{"formula": "Si DB with Si_2O backbonding near the Al2O3/Si(001) interface", "case": "0.6 Å into the Si from interface 2, the lower (001) face of Si against Al2O3, total charge +1, reaction: Si-H + H in a bond of the channel → bare Si + H2", "xc": "hybrid DFT (HSE06)", "remark": "one path at one site in one model; this method missed its lab check", "EIS − [E(DB⁰) + E(H2, gas) + E(h⁺ at Si VBM)] [eV]": -0.38, "saddle-point energy measured from the separated neutral dangling bond, H2 in vacuum and a hole at the valence band maximum of silicon [eV]": 0.62, "relative energy of the final state (zero = isolated neutral dangling bond + H2 gas + hole at EV of Si) [eV]": -0.24}
{"formula": "Si DB with Si_2O backbonding near the HfSiO4/Si(001) interface", "case": "0.6 Å into the Si from interface 2, the lower (001) face of Si against HfSiO4, total charge +1, reaction: Si-H + H in a bond of the channel → bare Si + H2", "xc": "hybrid DFT (HSE06)", "remark": "one path at one site in one model; this method missed its lab check", "EIS − [E(DB⁰) + E(H2, gas) + E(h⁺ at Si VBM)] [eV]": -1.01, "saddle-point energy measured from the separated neutral dangling bond, H2 in vacuum and a hole at the valence band maximum of silicon [eV]": 0.64, "relative energy of the final state (zero = isolated neutral dangling bond + H2 gas + hole at EV of Si) [eV]": -0.24}
{"formula": "a Si dangling bond (backed by two O and one Si) near the interface of SiO2 on Si(111)", "case": "1.4 Å into the amorphous SiO2 from interface 1, total charge +1, reaction: Si-H + H on an anion → bare Si + H2", "xc": "HISS", "remark": "one path at one site in one model; the reactants have a lower arrangement; the same calculation in HSE06 missed its lab check", "EIS − [E(DB⁰) + E(H2, gas) + E(h⁺ at Si VBM)] [eV]": -1.17}
{"formula": "Si(001) surface covered with Si2N2O", "case": "Si dangling bond (backed by three Si, a centre of the Pb family) near the interface, 0.8 Å into the Si from interface 1, total charge +1, reaction: Si-H + H on an anion → bare Si + H2", "xc": "hybrid DFT (HSE06)", "remark": "one path at one site in one model; the H2 is bound to the site; this method missed its lab check", "EIS − [E(DB⁰) + E(H2, gas) + E(h⁺ at Si VBM)] [eV]": -0.04, "saddle-point energy measured from the separated neutral dangling bond, H2 in vacuum and a hole at the valence band maximum of silicon [eV]": 0.52, "relative energy of the final state (zero = isolated neutral dangling bond + H2 gas + hole at EV of Si) [eV]": 0.12}